Calculated properties

orthorhombic PtScZn (Cmcm), DFT-r2SCAN optimised structure, a0 < c0 < b0
functional: r²SCAN + Boltzmann transport with a constant mean free path
remark: this method missed its lab check; a component's sign depends on the scattering that is assumed; the bands' parts of the mean Hall coefficient nearly cancel, so unequal scattering could change even its sign
ordinary weak-field Hall coefficient at 295 K (negative if electron-like) (field along a): -0.138 ×10⁻¹⁰ m³/C
ordinary weak-field Hall coefficient at 295 K (negative if electron-like) (field along b): 0.905 ×10⁻¹⁰ m³/C
ordinary weak-field Hall coefficient at 295 K (negative if electron-like) (field along c): -0.095 ×10⁻¹⁰ m³/C
ordinary weak-field Hall coefficient at 295 K (negative if electron-like) (averaged over directions): 0.224 ×10⁻¹⁰ m³/C

InGaZnO4 (amorphous, low density, 4.75 g/cm³), O atom (bonded to 2 In and 1 Zn at 1.94 to 2.08 Å), melt-quench model no. 8, without defects
functional: r2SCAN
remark: such values missed their lab check; a learned potential made the glass
quadrupole coupling C_Q of ¹⁷O: 4.93 MHz
field-gradient asymmetry η: 0.50